DFT results

At the HSE06 level, N_O in amorphous In-Ga oxide (In:Ga = 3:1) (at an O site originally bonded to Ga at 1.84 Å, Ga at 1.88 Å, In at 2.18 Å) (remark: a learned potential made the glass; not checked against measurements, and a related check on crystals missed; the RPA puts such levels lower in energy; one site in one model) shows a (+/-) thermodynamic transition level below the conduction band edge of 0.44 eV.